DFT results

- Ti2Pt2C (P-3m1): r2SCAN meta-GGA formation enthalpy -0.83 eV/atom
- Ba2Nb4O7 (I4/mmm): r2SCAN meta-GGA E_surf for the lowest-energy termination of the most easily formed face 0.61 J m⁻², work function ϕ of the energetically favoured termination of the easiest-to-form crystal face 1.06 eV
- La4Bi3Te (Cmmm): r²SCAN+rVV10 bulk modulus B 55 GPa
- Pb16PdZr3Ti12O48 (P4mm): r²SCANh magnetic moment 0.00 μ_B/atom
- V3Ga2N2 (P-6m2): r2SCAN meta-GGA (remark: the magnetic order is undecided) magnetic moment 0.00 μ_B/atom
- Ta3W2AuSb (I4/mmm): r2SCAN meta-GGA formation enthalpy -0.07 eV/atom
- titanium trialuminide (I4/mmm): r2SCAN meta-GGA V/N 15.6 Å³/atom
- CdSb2O6 (P2): r²SCAN+rVV10 bulk modulus B 172 GPa
- Hf3InN (Pm-3m): r2SCAN meta-GGA formation enthalpy -0.80 eV/atom
- Ge2TaNb3Te8 (P1): HSE06 hybrid DFT calculated band-gap energy 0.22 eV
- CaNi4As2 (P42/mnm): r2SCAN meta-GGA D_calc 7.24 g/cm3, signed distance to the hull of all other phases (positive above) 16 meV/atom, atomization energy per atom 4.30 eV/atom, N(EF) 0.70 per eV per atom
- Ni5GeTe2 (I4/mmm): r2SCAN meta-GGA formation enthalpy -0.11 eV/atom